Calculated properties

[MS2] Rb2CuAuC4 (#47): mixing energy relative to RbCuC2 and RbAuC2 in the P42/mmc structure = 0.005 meV/atom